At the band alignment (HSE06, as a correction to r²SCAN+rVV10) level, a (001) slab of monoclinic CaLaMgTaO6 (P21) (against: GaAs) (remark: from the mean of two faces 0.7 eV apart; about 1.1 eV less on a face of like energy) shows a HSE06 CBO vs. GaAs at the lowest-energy facet of 3.35 eV.

At the band alignment (HSE06, as a correction to r²SCAN+U+rVV10) level, a (010) slab of wolframite-type manganese(II) molybdate (P2/c) shows a HSE06 CBO vs. GaAs at the lowest-energy facet of -0.13 eV, a VBO for holes coming from GaAs (HSE06, most stable face) of 1.13 eV and a minimum band offset relative to GaAs (HSE06) of -0.13 eV.